First-principles data

* ScVSi2 in Pmc21, (010) surface, 10.1 Å film: LDA (remark: doubtful: it includes the strain energy of another functional's geometry) surface energy per unit area 2.2 J/m²
* rutile NiF₂ in P4₂/mnm, (001) facet, 6.1 Å thin film: WC (remark: doubtful) surface energy per unit area 1.0 J/m²
* rhombohedral perovskite LaAlO₃, (11-20) facet, 5.4 Å thin film: MACE-MPA-0 (machine-learned potential) surface energy per unit area 1.0 J/m²
* GeCSi₆ in Cm, (010) facet, 5.6 Å thin film: PET-OMat-S (machine-learned potential) surface energy per unit area 1.2 J/m²
* w-BN in P63mc, (11-20) surface, 5.1 Å film: r²SCAN surface energy per unit area 2.3 J/m²
* InAl₂P₃ in Imm2, (010) facet, 17.8 Å thin film: PBEsol surface energy per unit area 1.0 J/m²
* Co3Al4 in C2/m, (001) surface, 4.5 Å film: PBEsol surface energy per unit area 1.9 J/m²
* TiSiC₂ in P3m1, (11-20) facet, 6.5 Å thin film: PET-MAD-S 1.6 (machine-learned potential) surface energy per unit area 2.2 J/m²
* rock-salt NiO, (001) facet, 12.3 Å thin film: PBE (remark: doubtful: it includes the strain energy of another functional's geometry) surface energy per unit area 0.2 J/m²
* rock-salt TaC in Fm-3m, (110) facet, 6.3 Å thin film: PBEsol surface energy per unit area 3.6 J/m²; vs measured: TaC (phase not stated): mean surface energy 1.29 J/m² (1373 K)
* AuCuSn2 in Imm2, (010) surface, 5.3 Å film: PW91 (remark: doubtful: it includes the strain energy of another functional's geometry) surface energy per unit area 1.0 J/m²
* zinc-blende MgO, (110) facet, 6.4 Å thin film: PBE (remark: doubtful: it includes the strain energy of another functional's geometry) surface energy per unit area 1.4 J/m²; vs measured: MgO (Fm-3m): surface energy 1.2 J/m² (experimental)